Relaxed structures from a DFT study of interstitial Li at the As core of the 30° Shockley partial in BAs (F-43m)

They can include metastable forms and reference structures, such as a clean host or a free molecule. Learned potentials proposed many of the starting structures, and made any amorphous part.

The defect in the dipole's cell (As288B288Li), relaxed in r2SCAN:
577
Lattice="18.0959 -16.6167 0.8433 17.1672 16.6167 -0.6945 0 0 13.5337" pbc="T T T"
As 10.557 7.948 -0.267
B 12.531 8.634 -0.169
B 24.264 8.649 -0.212
B 14.584 3.105 -0.055
As 14.531 5.179 -0.114
As 20.403 5.182 -0.093
B 16.487 5.867 -0.092
B 22.342 5.881 -0.137
As 16.469 7.94 -0.105
As 22.324 7.945 -0.148
B 18.424 8.628 -0.101
As 12.548 10.719 -0.148
As 18.431 10.701 -0.078
B 14.523 11.398 -0.086
B 20.384 11.391 -0.099
As 18.515 2.416 -0.019
B 20.449 3.112 -0.046
As 14.571 13.474 -0.017
As 20.415 13.464 -0.047
B 16.542 14.168 0.007
As 10.882 -0.376 0.144
As 16.677 -0.35 0.092
B 12.791 0.331 0.078
B 18.604 0.343 0.07
B 10.948 -2.456 0.247
B 22.661 -2.407 0.225
As 24.714 -5.855 0.38
B 9.055 -5.268 0.392
As 9.05 -3.227 0.372
As 26.69 -3.019 0.422
As 7.098 -5.92 0.495
B 26.686 -5.132 0.472
B 5.196 -2.461 0.597
As 5.279 -0.366 0.719
B 28.709 -2.375 0.774
B 3.364 0.347 0.802
As 34.756 -0.353 0.973
B 32.845 0.354 1.022
As 3.554 2.43 1.001
B 5.565 3.095 1.075
As 28.853 -0.296 1.157
As 5.603 5.18 1.153
B 29.117 3.185 1.299
As 29.143 5.234 1.328
B 7.587 5.849 1.318
B 25.256 5.918 1.444
B 9.57 8.658 1.39
As 9.652 2.358 1.499
As 27.183 2.523 1.489
As 11.568 5.168 1.496
As 23.326 5.198 1.541
As 13.52 7.945 1.54
As 25.244 7.968 1.45
As 8.051 -0.517 1.605
As 21.439 2.423 1.646
B 11.61 3.09 1.566
B 23.364 3.131 1.583
As 17.474 5.177 1.61
B 13.532 5.866 1.558
B 19.421 5.868 1.599
As 19.401 7.937 1.587
B 15.485 8.631 1.582
B 21.348 8.628 1.557
As 15.498 10.707 1.607
As 21.348 10.692 1.575
B 17.461 11.396 1.623
B 21.538 0.351 1.73
As 15.58 2.413 1.662
B 17.524 3.106 1.66
As 17.503 13.471 1.685
B 19.463 14.167 1.673
B 17.746 -13.472 1.845
As 13.755 -0.357 1.8
As 19.606 -0.347 1.764
As 25.401 -0.295 1.753
B 9.882 0.306 1.809
B 15.685 0.341 1.769
As 15.79 -14.172 1.857
As 17.8 -11.4 1.909
B 19.762 -10.71 1.925
B 15.871 -7.943 1.948
As 15.856 -5.875 1.937
B 17.803 -5.184 1.925
As 11.919 -3.135 1.943
As 17.758 -3.112 1.876
B 13.846 -2.43 1.884
B 19.703 -2.42 1.872
B 13.918 -10.697 1.961
As 13.925 -8.634 1.98
As 19.783 -8.635 1.951
B 21.748 -7.95 1.993
As 21.743 -5.871 1.975
B 11.952 -5.204 1.988
B 23.705 -5.174 2.037
As 23.672 -3.094 1.966
B 25.624 -2.358 2.022
As 25.699 -8.666 2.138
B 10.029 -7.973 2.074
As 10.019 -5.92 2.075
B 8.086 -2.53 2.066
As 27.681 -5.857 2.208
B 6.126 -5.245 2.217
As 6.138 -3.19 2.24
B 27.168 0.571 2.175
B 29.666 -5.195 2.376
B 6.334 0.319 2.433
As 29.707 -3.114 2.451
B 31.709 -2.441 2.525
As 2.384 -0.354 2.483
B 0.462 0.351 2.54
As 31.899 -0.355 2.697
B 30.023 0.348 2.78
As 6.556 2.381 2.772
As 30.082 2.451 2.931
B 28.171 5.929 3.038
B 8.581 3.025 3.093
B 26.212 3.29 3.14
As 8.581 5.133 3.057
As 26.211 5.295 3.134
As 10.557 7.949 3.117
B 10.557 5.851 3.152
B 22.347 5.878 3.245
As 22.325 7.942 3.236
B 12.53 8.636 3.216
B 24.27 8.632 3.173
As 12.546 10.723 3.239
As 12.623 2.399 3.306
As 24.33 2.46 3.279
B 14.576 3.102 3.33
B 20.455 3.109 3.336
As 14.528 5.176 3.27
As 20.407 5.18 3.29
B 16.484 5.866 3.292
As 16.468 7.94 3.278
B 18.424 8.629 3.282
As 18.432 10.702 3.305
B 14.522 11.4 3.301
B 20.387 11.392 3.286
As 20.419 13.466 3.34
B 18.617 0.343 3.448
B 24.366 0.369 3.391
As 18.519 2.415 3.363
As 14.567 13.477 3.373
B 16.542 14.169 3.395
As 18.703 -14.175 3.523
B 20.679 -13.477 3.542
As 10.817 -0.379 3.536
As 16.681 -0.349 3.47
As 22.483 -0.336 3.459
B 12.75 0.327 3.479
B 14.848 -13.464 3.575
As 14.884 -11.395 3.631
As 20.737 -11.404 3.614
B 16.834 -10.706 3.611
As 16.848 -8.634 3.635
B 18.802 -7.946 3.638
As 18.79 -5.873 3.626
B 14.873 -5.186 3.628
B 20.745 -5.185 3.647
As 14.829 -3.117 3.582
As 20.701 -3.112 3.589
B 10.942 -2.451 3.638
B 16.767 -2.422 3.555
B 22.647 -2.407 3.612
B 22.716 -10.729 3.676
As 11.006 -8.64 3.747
As 22.738 -8.643 3.699
B 12.949 -7.945 3.682
As 12.932 -5.882 3.672
B 24.712 -7.956 3.797
As 24.717 -5.858 3.762
B 9.038 -5.252 3.792
As 9.044 -3.2 3.785
As 26.705 -3.034 3.799
Li 7.479 -1.237 3.825
As 7.094 -5.927 3.885
B 26.692 -5.14 3.852
B 5.2 -2.457 3.996
B 27.229 0.566 4
B 28.736 -2.393 4.136
As 5.258 -0.341 4.126
B 3.352 0.361 4.185
As 34.751 -0.353 4.377
As 28.985 -0.32 4.419
B 32.827 0.352 4.43
As 3.549 2.441 4.383
B 5.558 3.104 4.456
As 5.6 5.184 4.536
B 29.136 3.193 4.645
As 27.215 2.515 4.719
As 29.149 5.238 4.696
B 7.586 5.849 4.702
B 9.568 8.659 4.776
As 9.626 2.347 4.883
As 11.562 5.161 4.88
As 23.323 5.2 4.934
B 13.528 5.861 4.942
B 25.254 5.92 4.857
As 13.518 7.941 4.922
As 25.243 7.969 4.856
B 21.346 8.626 4.94
As 25.527 -0.28 5.013
As 15.58 2.412 5.044
As 21.435 2.423 5.038
B 11.595 3.079 4.951
B 17.524 3.105 5.042
B 23.359 3.132 4.974
As 17.473 5.177 4.992
B 19.421 5.867 4.981
As 19.4 7.936 4.969
B 15.484 8.628 4.965
As 15.499 10.704 4.989
As 21.345 10.69 4.962
B 17.462 11.393 5.006
B 15.687 0.34 5.146
B 21.52 0.35 5.137
As 17.506 13.468 5.067
B 19.465 14.167 5.058
As 15.786 -14.173 5.247
B 17.746 -13.473 5.233
As 13.755 -0.358 5.178
As 19.597 -0.348 5.163
B 9.797 0.295 5.213
As 17.799 -11.4 5.293
B 13.922 -10.694 5.338
B 19.763 -10.711 5.309
As 19.784 -8.635 5.334
B 15.872 -7.943 5.33
As 15.856 -5.875 5.319
B 17.803 -5.184 5.308
As 11.916 -3.134 5.332
As 17.757 -3.113 5.259
As 23.685 -3.082 5.344
B 13.845 -2.43 5.269
B 19.701 -2.421 5.258
As 13.926 -8.632 5.36
B 21.751 -7.949 5.376
As 21.747 -5.868 5.357
B 11.951 -5.203 5.372
B 23.712 -5.168 5.417
B 25.649 -2.346 5.385
As 25.698 -8.666 5.523
B 10.028 -7.972 5.46
As 10.018 -5.92 5.465
As 27.677 -5.855 5.594
B 6.121 -5.246 5.602
B 8.066 -2.531 5.568
As 6.129 -3.192 5.66
B 29.659 -5.189 5.765
As 29.695 -3.103 5.846
B 6.251 0.328 5.849
B 31.69 -2.434 5.916
As 2.396 -0.355 5.874
B 0.483 0.352 5.921
As 8.086 -0.511 6.034
As 31.804 -0.341 6.109
B 29.854 0.383 6.199
As 6.53 2.389 6.161
As 30.033 2.465 6.319
As 8.576 5.13 6.443
B 28.181 5.905 6.416
B 8.568 3.021 6.479
B 26.273 3.118 6.511
As 26.246 5.2 6.509
B 10.553 5.847 6.536
As 10.555 7.945 6.5
B 22.341 5.88 6.629
As 22.322 7.943 6.62
B 12.53 8.633 6.598
B 24.263 8.647 6.557
As 12.547 10.718 6.619
B 24.516 0.381 6.739
As 12.626 2.396 6.688
As 18.515 2.415 6.747
As 24.352 2.441 6.654
B 14.578 3.102 6.712
B 20.449 3.112 6.72
As 14.528 5.175 6.653
As 20.402 5.181 6.674
B 16.485 5.865 6.675
As 16.467 7.939 6.662
B 18.422 8.627 6.666
As 18.429 10.7 6.69
B 14.523 11.397 6.68
B 20.381 11.389 6.672
As 14.571 13.473 6.749
As 20.411 13.463 6.729
As 22.563 -0.337 6.82
B 18.604 0.342 6.832
B 16.542 14.168 6.772
As 18.709 -14.174 6.907
B 20.682 -13.476 6.93
B 16.767 -2.424 6.937
As 10.859 -0.38 6.934
As 16.678 -0.351 6.852
B 12.781 0.326 6.866
B 14.826 -13.471 6.961
As 14.875 -11.398 7.015
As 20.738 -11.403 7
B 16.829 -10.708 6.994
As 16.846 -8.635 7.017
B 18.802 -7.946 7.021
As 18.792 -5.872 7.008
B 14.874 -5.19 7.01
B 20.748 -5.183 7.029
As 14.831 -3.12 6.963
As 20.707 -3.108 6.97
B 10.937 -2.458 7.032
B 22.661 -2.408 6.991
B 22.715 -10.726 7.061
As 11.007 -8.659 7.126
As 22.737 -8.641 7.083
B 12.949 -7.954 7.064
As 12.933 -5.889 7.054
As 24.714 -5.855 7.147
B 24.711 -7.954 7.18
B 9.051 -5.268 7.189
B 26.686 -5.132 7.238
As 9.038 -3.228 7.2
As 26.69 -3.019 7.189
As 7.094 -5.923 7.271
B 5.189 -2.462 7.386
B 28.709 -2.375 7.54
As 5.257 -0.365 7.513
B 3.355 0.349 7.593
As 34.758 -0.353 7.737
B 32.847 0.354 7.786
As 3.547 2.434 7.774
B 5.55 3.113 7.845
As 28.854 -0.296 7.923
As 5.596 5.19 7.923
B 29.117 3.184 8.063
As 29.143 5.233 8.092
B 7.583 5.852 8.086
B 25.256 5.913 8.21
As 25.245 7.961 8.216
B 9.569 8.659 8.157
As 9.63 2.344 8.271
As 27.183 2.523 8.255
B 11.601 3.076 8.334
B 23.364 3.129 8.35
As 11.562 5.16 8.263
As 23.325 5.196 8.307
B 13.528 5.861 8.325
As 13.517 7.941 8.306
B 15.483 8.628 8.349
B 21.344 8.623 8.325
As 21.342 10.685 8.346
As 15.584 2.412 8.426
As 21.439 2.422 8.413
B 17.526 3.105 8.426
As 17.474 5.176 8.376
B 19.42 5.866 8.365
As 19.399 7.934 8.354
As 15.495 10.705 8.374
B 17.457 11.394 8.391
B 19.45 14.166 8.443
As 19.607 -0.348 8.528
As 25.4 -0.295 8.519
B 15.701 0.34 8.531
B 21.539 0.35 8.496
As 17.496 13.469 8.452
As 15.79 -14.172 8.623
B 17.747 -13.472 8.612
As 17.76 -3.113 8.64
B 19.705 -2.421 8.638
As 13.781 -0.36 8.559
B 9.839 0.293 8.634
As 17.799 -11.4 8.675
B 13.919 -10.698 8.726
B 19.762 -10.71 8.692
As 13.925 -8.636 8.744
As 19.783 -8.635 8.718
B 15.872 -7.944 8.714
As 15.857 -5.876 8.702
As 21.743 -5.871 8.742
B 17.804 -5.185 8.69
As 11.927 -3.144 8.712
As 23.672 -3.094 8.733
B 13.853 -2.434 8.651
B 10.036 -7.993 8.837
B 21.748 -7.95 8.76
As 10.031 -5.952 8.842
B 11.958 -5.214 8.755
B 23.705 -5.174 8.804
B 25.624 -2.358 8.789
As 25.698 -8.664 8.906
B 8.059 -2.577 8.928
B 27.168 0.57 8.942
As 27.68 -5.857 8.974
B 6.117 -5.253 8.988
As 6.122 -3.201 9.037
B 29.665 -5.195 9.142
As 29.707 -3.114 9.217
B 6.238 0.329 9.219
B 31.708 -2.441 9.291
As 8.057 -0.564 9.254
As 2.365 -0.354 9.261
B 0.45 0.352 9.31
As 31.899 -0.355 9.462
B 30.023 0.349 9.546
As 6.533 2.392 9.543
As 30.082 2.452 9.697
As 8.577 5.134 9.826
B 28.174 5.921 9.805
B 8.574 3.027 9.862
B 26.211 3.288 9.907
As 26.211 5.292 9.9
B 10.555 5.85 9.918
As 10.555 7.948 9.884
B 24.27 8.623 9.939
As 24.329 2.459 10.046
As 14.531 5.177 10.036
B 22.347 5.874 10.012
As 16.467 7.939 10.044
As 22.325 7.936 10.003
B 12.529 8.636 9.983
B 18.422 8.627 10.049
As 12.544 10.722 10.006
As 12.636 2.4 10.069
As 18.52 2.415 10.13
B 14.584 3.104 10.094
B 20.456 3.108 10.103
As 20.406 5.178 10.056
B 16.486 5.866 10.058
As 18.428 10.699 10.072
B 14.52 11.399 10.068
B 20.379 11.388 10.053
As 14.564 13.476 10.14
As 20.405 13.46 10.108
As 16.692 -0.35 10.236
As 22.482 -0.337 10.226
B 12.813 0.33 10.236
B 18.623 0.342 10.214
B 24.365 0.368 10.158
B 16.536 14.169 10.162
As 18.699 -14.174 10.292
B 14.848 -13.464 10.342
B 20.675 -13.475 10.315
As 14.837 -3.12 10.347
B 16.773 -2.423 10.321
As 10.914 -0.383 10.308
As 14.883 -11.395 10.398
As 20.734 -11.402 10.384
B 16.833 -10.706 10.378
B 22.712 -10.725 10.448
As 16.847 -8.634 10.402
B 12.952 -7.951 10.448
B 18.801 -7.946 10.405
As 12.939 -5.889 10.439
As 18.79 -5.873 10.392
B 14.878 -5.19 10.394
B 20.745 -5.185 10.414
As 20.7 -3.112 10.356
B 10.948 -2.471 10.407
B 22.647 -2.407 10.378
As 11.011 -8.653 10.514
As 22.736 -8.641 10.468
As 24.716 -5.857 10.529
As 9.056 -3.282 10.549
B 24.711 -7.954 10.564
As 7.099 -5.941 10.649
B 9.062 -5.307 10.554
B 26.692 -5.139 10.619
As 26.705 -3.033 10.566
B 5.179 -2.464 10.756
B 27.229 0.565 10.767
B 28.736 -2.393 10.902
As 5.224 -0.361 10.877
B 3.334 0.354 10.966
As 34.742 -0.353 11.146
As 28.985 -0.32 11.185
B 32.82 0.352 11.198
As 3.546 2.436 11.155
B 5.556 3.107 11.231
As 5.598 5.186 11.307
B 29.136 3.192 11.414
As 27.215 2.514 11.486
As 29.15 5.237 11.466
B 7.585 5.851 11.47
B 9.568 8.66 11.542
As 9.653 2.358 11.648
As 11.568 5.167 11.645
B 25.254 5.916 11.625
As 25.245 7.963 11.623
B 11.614 3.088 11.714
B 23.359 3.131 11.742
As 23.323 5.198 11.701
B 13.533 5.865 11.708
B 19.422 5.867 11.747
As 13.52 7.943 11.689
As 19.4 7.936 11.736
B 15.485 8.629 11.732
B 21.346 8.625 11.705
As 21.346 10.689 11.725
As 25.527 -0.28 11.78
As 15.586 2.414 11.81
As 21.435 2.423 11.806
B 17.528 3.106 11.809
As 17.475 5.177 11.759
As 15.498 10.704 11.756
B 17.46 11.393 11.773
As 17.5 13.467 11.835
B 19.455 14.166 11.824
As 8.08 -0.568 11.923
As 13.785 -0.359 11.944
As 19.597 -0.348 11.932
B 15.705 0.341 11.914
B 21.52 0.349 11.905
As 15.784 -14.173 12.015
B 17.744 -13.473 12.002
As 17.758 -3.113 12.027
B 13.856 -2.433 12.033
B 19.701 -2.421 12.026
B 9.907 0.307 11.967
As 17.798 -11.4 12.061
B 13.922 -10.695 12.106
B 19.761 -10.71 12.077
As 13.927 -8.634 12.129
As 19.783 -8.634 12.102
B 15.872 -7.943 12.098
B 21.75 -7.947 12.145
As 15.857 -5.875 12.087
As 21.746 -5.867 12.125
B 11.959 -5.214 12.138
B 17.803 -5.184 12.076
As 11.931 -3.145 12.094
As 23.685 -3.082 12.111
B 10.035 -7.992 12.228
As 10.032 -5.95 12.228
B 23.712 -5.167 12.185
B 8.079 -2.579 12.234
B 25.649 -2.346 12.152
As 25.698 -8.665 12.29
As 27.677 -5.855 12.361
B 6.121 -5.246 12.362
As 6.133 -3.191 12.399
B 29.659 -5.189 12.532
As 29.694 -3.103 12.613
As 2.379 -0.356 12.64
B 6.306 0.31 12.552
B 31.689 -2.434 12.684
B 0.472 0.352 12.691
As 31.802 -0.341 12.877
As 6.557 2.376 12.917
B 29.853 0.382 12.968
As 30.032 2.465 13.088
B 8.586 3.023 13.244
As 8.582 5.132 13.207
B 28.181 5.905 13.189
B 26.272 3.118 13.279
As 26.246 5.201 13.278
B 10.558 5.85 13.301
As 24.352 2.441 13.422
B 24.516 0.381 13.507
As 12.635 2.403 13.453
As 22.563 -0.337 13.588
As 18.707 -14.174 13.675
B 14.825 -13.471 13.73
B 20.681 -13.475 13.698
As 14.832 -3.12 13.733
As 20.707 -3.107 13.738
B 16.767 -2.423 13.706
As 14.875 -11.398 13.783
As 20.737 -11.403 13.767
B 16.829 -10.708 13.762
B 22.715 -10.726 13.83
As 16.846 -8.635 13.786
B 12.949 -7.954 13.833
B 18.801 -7.945 13.789
As 12.934 -5.889 13.824
As 18.791 -5.872 13.776
B 14.874 -5.19 13.779
B 20.748 -5.182 13.797
As 11.007 -8.658 13.901
As 22.737 -8.642 13.852
B 24.711 -7.953 13.948
